H₂ZrMoO₆ in R-3 by GGA-PBE → mass density 5.101 g/cm³, average nearest-neighbor distance 1.573 angstrom, unit-cell edge length a 4.698 angstrom, lattice parameter c 14.57 angstrom, mean Zr-site bond distance (CN = 6) 2.125 angstrom
Cd2ScAl3O8 in R-3m by GGA-PBEsol → formation energy -2.62 eV per atom
Pb₄CGe₃ in Amm2 by PET-OMat-S (machine-learned potential) → average volume per atom 29.7 Å^3/atom
Heusler TaRu₂Al in Fm-3m by PET-MAD-S 1.6 (machine-learned potential) → bulk modulus B 218 GPa
In5AlSb6 in P-4m2, at 6 GPa by LDA → effective mass of electrons 0.03 m_0
WNbO₄ in Cmmm, +1.5% (001) biaxial strain by GGA-PBEsol → maximum first-shell O–neighbour separation r_max 2.082 angstrom, lattice strain perpendicular to the (001) planes -1.064 %
TiTa₃Co₈ in P3m1, +1.5% strain applied along the [0001] axis by LDA → average transverse strain -0.394 %
La2ScLuO6 in Pm, on the lattice of La2YLuO6 by vdW-DF-C09 → theoretical E_gap 3.56 eV